{"compound": "Pd diffusion along the Σ7 (21-30)[0001] symmetric tilt grain boundary in hcp Ru", "method": "r2SCAN", "remark": "this method missed its lab check", "substitutional palladium energy relative to the most stable palladium state there [eV]": 0.00, "energy of substitutional Pd paired with an Ru-site vacancy, relative to the lowest-energy Pd state there [eV]": 1.17, "energy of interstitial or interstitialcy Pd above the most favourable Pd configuration there [eV]": 1.32}
{"compound": "interfacial diffusion of Pd along the N-terminated Cu(111)–TiN(111) coincidence boundary", "system": "4:3 heterointerface supercell, azimuthal angle 30°, misfit strain of -2.4% and -2.4% accommodated in TiN", "method": "PBEsol", "remark": "the same calculation in r2SCAN missed its lab check; an idealized interface", "substitutional palladium energy relative to the most stable palladium state there [eV]": 0.00, "energy of substitutional Pd paired with an Cu-site vacancy, relative to the lowest-energy Pd state there [eV]": 0.42}